Computed values

At the HSE06+D3 level, Sn₂PtS₆ (space group C2/m) shows a theoretical VBM–CBM gap of 2.31 eV.

According to hybrid DFT (HSE06), the RbNa₂TaSe₄(100) surface (space group I-42m) (15.1 Å thick film) has a theoretical VBM–CBM gap of 2.82 eV.

According to r2SCAN+rVV10, MgPbSe₂ (space group C2/m) has a theoretical VBM–CBM gap of 1.30 eV.

According to hybrid DFT (HSE06), BiSbSi₃S₉ (space group P6₃) has a theoretical VBM–CBM gap of 2.91 eV.

At the r2SCAN+D3(BJ)+SOC level, the NbRu₃Ge₂(110) surface (space group P4/mmm) (6.3 Å thick film) shows a theoretical VBM–CBM gap of 0.00 eV.

According to hybrid DFT (HSE06), the AgCuNiSn(10-10) surface (space group R-3m) (5.0 Å thick film) has a theoretical VBM–CBM gap of 0.00 eV.

At the DFT-PBEsol level, In3Al2GaSb6 (space group P31m) (remark: doubtful: the gap is so narrow that the bands may be crossed or inverted) shows a theoretical VBM–CBM gap of 0.10 eV.

According to HSEsol, the NbRhNi(010) surface (space group Amm2) (7.2 Å thick film) has a theoretical VBM–CBM gap of 0.00 eV.

At the HSE06+D3 level, a sheet of Sr₂SnI₆ (space group C2/m) (2-layer slab) shows a theoretical VBM–CBM gap of 3.12 eV.

According to DFT-PBEsol, the Cs₂SbOF₅(100) surface (space group I4mm) (9.5 Å thick film) has a theoretical VBM–CBM gap of 3.11 eV.

At the DFT (r2SCAN) level, the BaGa(11-20) surface (space group P6₃/mmc) (16.8 Å thick film) shows a theoretical VBM–CBM gap of 0.00 eV.

According to HISS, the Y₆Al₂O(111) surface (space group Fm-3m) (10.9 Å thick film) has a theoretical VBM–CBM gap of 0.00 eV.

According to hybrid DFT (HSE06), the (100) surface of K4H3F (space group I4/mmm) (11.0 Å film) has a theoretical VBM–CBM gap of 3.83 eV.

At the hybrid DFT (HSE06) level, a (101) film of Fe₃Pt₂Pd (thickness ≈ 10 Å, indexed as {301} in the underlying tetragonal cell) shows a theoretical VBM–CBM gap of 0.00 eV.

According to hybrid DFT (HSE06), the In₃Ga₂P₅(100) surface (space group Imm2) (8.0 Å thick film) has a theoretical VBM–CBM gap of 1.92 eV.

According to hybrid DFT (HSE06), the (001) surface of Zr6NO2 (space group Pnnm) (9.7 Å film) has a theoretical VBM–CBM gap of 0.00 eV.

According to TASK, BaFe2Se4 (space group I4/m) (remark: not the ground state; doubtful) has a theoretical VBM–CBM gap of 0.00 eV.

According to HISS, a (001) film of HfTi₂Sb (approximately 8 Å thick, indexed in the ordered unit cell, with Nb on the outermost Ti sites) has a theoretical VBM–CBM gap of 0.00 eV.

According to DFT-PBEsol, the (010) surface of LaY5Sb6 (space group C2/m) (19.6 Å film) has a theoretical VBM–CBM gap of 0.00 eV.

According to WC, the Ba₃In₂Ge₂(100) surface (space group Immm) (6.7 Å thick film) has a theoretical VBM–CBM gap of 0.00 eV.

According to HISS, the PbSnPo₂(11-20) surface (space group R-3m) (9.2 Å thick film) has a theoretical VBM–CBM gap of 0.82 eV.

At the rev-vdW-DF2 level, In2Al2SSe3 (space group Pm) shows a theoretical VBM–CBM gap of 1.10 eV.

According to rVV10, UMoC2 (space group Pnma) has a theoretical VBM–CBM gap of 0.00 eV.

According to sX-LDA, the (010) surface of IrPTe (space group Pmn21) (14.7 Å film) has a theoretical VBM–CBM gap of 0.00 eV.

At the DFT-PBEsol level, La₆AgAu₃ (space group Amm2) shows a theoretical VBM–CBM gap of 0.00 eV.

At the HISS level, the CuSnSbSe₃(001) surface (space group P2₁/m) (8.7 Å thick film) shows a theoretical VBM–CBM gap of 1.07 eV.

According to HSEsol, the WMoGe₄(110) surface (space group P4/mmm) (4.7 Å thick film) has a theoretical VBM–CBM gap of 0.00 eV.

At the hybrid DFT (HSE06) level, the (010) surface of NiAgIn2 (space group Imm2) (6.5 Å film) shows a theoretical VBM–CBM gap of 0.00 eV.

According to BLYP, La₆RhSn₂ (space group P-62m) has a theoretical VBM–CBM gap of 0.00 eV.

According to DFT (r2SCAN), a (110) film of FeSi (about 14 Å thick, with osmium in place of the outermost iron) has a theoretical VBM–CBM gap of 0.00 eV.

According to r2SCAN+D3(BJ)-ATM, the ZrCuSn(11-20) surface (space group P6₃mc) (4.4 Å thick film) has a theoretical VBM–CBM gap of 0.00 eV.

At the BLYP level, BaPdAg2In4 (space group R-3m) shows a theoretical VBM–CBM gap of 0.00 eV.